{"formula": "(001)-oriented monoclinic HfO2 with an aminated surface of 3.8 NH2 bridges and 3.8 OH bridges per nm²", "case": "RuO4 adsorbed, at a gas pressure of 10 Pa, in a 1.06 nm² simulation cell", "xc": "transition-state theory on HSE06-D3(BJ)//r²SCAN+rVV10", "remark": "not checked against measurements; includes a rearrangement of the surface; the slab has a lower form", "log10 of the equilibrium site occupancy (fraction of sites) by the intact molecule at 250 °C, neglecting reactions": -8.4}
{"formula": "clean TiN(100) surface", "case": "reaction Ru(cymene)(chd) → Ru(chd)* + cymene* (Ru(cymene)(chd) = (1,3-cyclohexadiene)(p-cymene)ruthenium) at a full inhibitor layer of acetylacetone (enol) (bound by Hacac → C5H7O2* + ½ H2; 3.4 per nm²), at a gas pressure of 10 Pa, in a 1.78 nm² simulation cell", "xc": "transition-state theory on optB88-vdW//r²SCAN+rVV10", "remark": "not checked against measurements; a structure isn't fully relaxed; a surface atom is drawn up, over an unknown barrier; from a constrained structure, not a true saddle; its electronic state is in doubt; the final products' energy is unknown; the top may be a constrained point on the way into the layer; with estimated vibrations", "log10 of net reaction events per site per second at 150 °C, disregarding competing reactions": -80.8, "log10 of net reaction events per site per second at 250 °C, disregarding competing reactions": -65.8, "log10 of net reaction events per site per second at 350 °C, disregarding competing reactions": -55.6}
{"formula": "bare W(110)", "case": "reaction Hf(NMe2)4 → C8H23HfN4* + H* (by C-H scission; Hf(NMe2)4 = tetrakis(dimethylamido)hafnium) at a full inhibitor layer of pinacolborane (bound by HBpin → BC6H12O2* + ½ H2; 2.7 per nm²), less one molecule per cell,, 1.48 nm² cell, gas at 10 Pa", "xc": "transition-state theory on rev-vdW-DF2//r²SCAN+rVV10", "remark": "not checked against measurements; with estimated vibrations", "Arrhenius Ea of the reaction from the adsorbed state at 250 °C [eV]": 0.53, "log10 of the rate constant from the adsorbed state in s⁻¹ at 250 °C": 3.4, "log10 of the probability of reaction per gas-surface collision at 250 °C": -7.1}
{"formula": "Ru(0001)-(2×2)-O (0.25 ML, hcp sites)", "case": "reaction Hf(OtBu)4 → Hf(OtBu)3* + OtBu* (Hf(OtBu)4 = tetrakis(tert-butoxo)hafnium), simulation cell cross-section 1.76 nm²", "xc": "r²SCAN+rVV10", "remark": "the saddle covers only part of the step; the saddle may be that of another motion", "Hf–O separation at the saddle point for the bond that breaks [Å]": 4.03, "lower bound on the imaginary frequency of the transition state [1/cm]": 79, "ZPE(TS) − ZPE(separated reactants) [eV]": -0.02}
{"formula": "amorphous SiO2 with 4.1 OH per nm²", "case": "reaction O-H* + Mo(MeCp)(CO)2(NO) → O-Mo(CO)2(NO)* + MeCpH (Mo(MeCp)(CO)2(NO) = dicarbonyl(methylcyclopentadienyl)(nitrosyl)molybdenum) at a full inhibitor layer of bis(dimethylamino)dimethylsilane (bound by SiMe2(NMe2)2 + H* → SiC4H12N* + C2H7N; 2.1 per nm²), less one molecule per cell,, 1.45 nm² cell, gas at 10 Pa", "xc": "transition-state theory on optB88-vdW//r²SCAN+rVV10", "remark": "not checked against measurements; one patch of a glass that a learned potential made; the reference layer relaxed to a lower form; the slab has a lower form; with estimated vibrations", "Arrhenius activation energy for product desorption into the gas phase at 250 °C [eV]": 1.19, "log10[k_des(product) (s⁻¹)] at 250 °C": 6.2}